{"compound": "amorphous oxide with a metal composition of In:Ga:Zn = 2:1:2", "system": "O atom (bonded to 3 In and 1 Ga; 3.31 Å from the defect) at an O vacancy (charge 0; the missing O was bonded to 1 In and 2 Ga; nearest metals Ga at 1.6 Å, Ga at 1.6 Å, In at 2.7 Å, Ga at 3.2 Å and Zn at 3.3 Å)", "method": "r2SCAN meta-GGA", "remark": "such values missed their lab check; a learned potential made the glass", "¹⁷O QCC (C_Q) [MHz]": -3.49, "quadrupolar asymmetry": 0.63}